First-principles data

Within r²SCAN, CoFe2Cu2 in #10 is found to have an E_form of 0.10 eV/atom.
Within r2SCAN+D3(BJ), Na2TeO4 in #139 is found to have an E_form of -1.52 eV/atom. Experiment gives Na2TeO4 (phase not stated) a formation enthalpy of -313 kcal/mol (298 K).
Within LDA, In2Sn in #12 is found to have an E_form of 0.04 eV/atom.
YMgNS in #166 was studied in optB86b-vdW (remark: doubtful: it includes the strain energy of another functional's geometry), where its E_form equals -1.36 eV/atom.
SnTeS4 in P2/m was studied in r2SCAN+rVV10, where its E_form equals -0.28 eV/atom.
K2GeH6 in #164 was studied in rMS-RPBEl, where its E_form equals 0.04 eV/atom.
Within PET-OMAD-S (machine-learned potential), TiTaMo2 in #225 is found to have an E_form of -0.11 eV/atom.
Within PBEsol, ScMoSnN in #187 is found to have an E_form of -0.84 eV/atom.